DFT results

Formula, Method, Energy change in the hop [eV], Migration barrier [eV]
"Ge diffusion via the O-Sn-O path around site 20 in SiO2/Si(110) interface model D at a strain of -5.0% (Sn on a Si⁴⁺ site, Si-O-Si bond angles of 140° and 144°)", PET-MAD (a learned potential), -5.92, 0.222
"Ge hopping along Si⁰-Si¹⁺-O at a Si(110)/SiO2 interface, model A (entry 10: Si-Si 2.35 Å, Si-O-Si 135°) at +4.2% strain", PET-MAD (a learned potential), 0.089, 0.926
"B hop along Si(II)-N-Si(IV) (N on the O site, SiO2/Si(001) interface, model B, across site 29, θ(Si-O-Si) = 160°, strain ε = +7.0%)", PET-MAD (a learned potential), 0.223, 1.61
"Zn hopping along Si⁴⁺-O-Si⁴⁺ in amorphous SiO2, model B (across 44: Si-O-Si 151°) at +12.0% strain", PET-MAD (a learned potential), 0.604, 2.85
"C jump along Si(1+)-Si(1+)-O at the SiO2/Si(111) interface (model A, entry 16: Si-Si distance 2.30 Å, Si-O-Si angle 135°)", PET-MAD (a learned potential), 1.12, 1.90
"B hopping along Si⁰-Ge(for Si¹⁺)-O at a Si(110)/SiO2 interface, model A (entry 55: Si-Si 2.30 Å, Si-O-Si 148°)", PET-MAD (a learned potential), -1.02, 0.949
"site-to-site hopping of arsenic along the Si⁰–Si²⁺–O linkage at the SiO2/Si(110) boundary (model A, entry 40, Si–Si bond of 2.33 Å, Si–O–Si bond angle of 145°)", "HSE06 (CP2K, on a learned potential's structure)", 0.217, 1.92
"sulfur migration pathway from O via Si⁴⁺ to O-site S around site 144 in amorphous SiO2 (model A, Si–O–Si angles of 174° and 131°)", "r2SCAN (VASP, relaxed)", -2.38, 0.0798
"Be hopping along Si⁰-Si³⁺-O at a Si(001)/SiO2 interface, model B (entry 5: Si-Si 2.34 Å, Si-O-Si 137°) at -1.5% strain", PET-MAD (a learned potential), -0.339, 0.193
"S hopping along Ge(for Si⁰)-Si²⁺-NH(for O) at a Si(111)/SiO2 interface, model C (entry 45: Si-Si 2.42 Å, Si-O-Si 139°)", PET-MAD (a learned potential), 1.74, 2.91
"Cu hopping along Si⁰-Si³⁺-S(for O) at a Si(111)/SiO2 interface, model E (entry 33: Si-Si 2.43 Å, Si-O-Si 131°)", PET-MAD (a learned potential), -0.255, 0.0403
"P hopping along Si²⁺-S(for O)-Si⁴⁺ at a Si(001)/SiO2 interface, model B (across 29: Si-O-Si 160°) with charge +1", PET-MAD (a learned potential), -0.608, 0.195
"O–Si(IV)–O jump of oxygen in a-SiO2 (model A, site 133, ∠Si–O–Si = 171°, 137°)", PET-MAD (a learned potential), 0.177, 2.02
"Al hopping along Si⁰-Si³⁺-O at a rough Si(001)/SiO2 interface (entry 17: Si-Si 2.35 Å, Si-O-Si 140°)", PET-MAD (a learned potential), -0.156, 0.87
"O hopping along NH(for O)-Si⁴⁺-CH2(for O) at a thick Si(001)/SiO2 interface, model D (around 16: Si-O-Si 131° and 139°)", "r2SCAN (CP2K, relaxed)", -2.21, 1.62
"Ga jump along O-Y-O, with Y replacing Si⁴⁺, at a +4.2%-strained Si(110)/SiO2 interface (model C, around site 2, ∠Si-O-Si = 123° and 140°)", HSE, 0.233, 0.292